In2BiS (P4/mmm); PBEsol; density of states within about 0.2 eV of the Fermi level 0.355 states/eV per atom; mean Fermi velocity 9.238 10⁵ m/s; shear modulus (Hill average) 24.64 GPa; Young's modulus (Hill average) 64.51 GPa; elastic constant C11 85.43 GPa; elastic constant C12 56.29 GPa